DFT results

rev-vdW-DF2 predicts that the neutral Al vacancy in ordered Ga0.75Al0.25As (space group I222) (under +0.5% of biaxial strain in the (100) plane, 32-atom cell, from the pure elements) (remark: doubtful: it includes the strain energy of another functional's geometry) has a formation energy of 3.29 eV.

HSE06@PBE predicts that Li2CaSiO4 (space group I-42m) has a calculated band gap of 7.22 eV.

PW91 predicts that TaW2 (space group Fmmm) has a density of states within about 0.2 eV of the Fermi level of 0.440 states/eV per atom and a mean Fermi velocity of 8.063 10⁵ m/s.

PBE+D3(BJ) predicts that a sheet of ZrTiSn2S8 (space group P2) (2 layers) has an electron affinity of 5.79 eV.

PBE predicts that the (100) RuNi3 surface (space group Pmmn) (4.1 Å film) has a calculated band gap of 0.00 eV.

PET-OMAD-S (machine-learned potential) gives the (100) InB2Sb3 surface (space group Imm2) (7.9 Å film) a surface energy of 0.66 J/m².

HSE06 gives a sheet of Sn2Ge2H (with Br for the outermost H) a calculated band gap of 0.27 eV.

rVV10 gives a sheet of MoO3-II (space group P21/m) (3 layers) a hole mass (harmonic mean over directions) of 1.211 m_e.

LDA predicts that the (001) face-centered cubic Ru surface (9.5 Å film) (remark: doubtful: it includes the strain energy of another functional's geometry) has a surface energy of 3.62 J/m².

RPBE predicts that a (100) film of CoNi3Si4 (about 8 Å thick (on the ordered crystal's own axes), with Sn for the outermost Si) has a density of states within about 0.2 eV of the Fermi level of 0.402 states/eV per atom.

PBE gives the (110) Fe2CoNiB2 surface (space group Fmm2) (7.2 Å film) a calculated band gap of 0.00 eV.

PBEsol gives CsKSiF6 (space group F-43m) a mean electron effective mass of 0.54 electron masses.

Stillinger-Weber (force field) gives Cd2Zn4S3TeSe2 (space group Cm) a shear modulus (Hill average) of 33.30 GPa, a Young's modulus (Hill average) of 86.77 GPa, a highest zone-centre vibration of the computed cell of 432.6 cm⁻¹, an energy of mixing from Cd2Zn4S3Te3 and Cd2Zn4S3Se3 in the Cm structure of 21.86 meV/atom, a Poisson's ratio (Hill average) of 0.303 and a longitudinal speed of sound in a polycrystal of 4.828 km/s.

LDA gives Bi3V3N8 (space group Pm) a calculated widest gap near the Fermi level of 0.683 eV and a calculated gap between filled and empty levels of 0.683 eV.

PBEsol predicts that O replacing N (next to 6 Y) in Y3AlN4 (space group R-3m) (1 in 16) has a lattice constant a of 3.314 Å, a lattice constant c of 32.13 Å, a mean distance from the doped site to its 6 nearest neighbours of 2.412 Å and a change in volume per atom of -0.584 %.

PBEsol predicts that Si replacing Ga in GaP (1 in 16) (remark: doubtful: it includes the strain energy of another functional's geometry) has a substitution energy of 1.35 eV.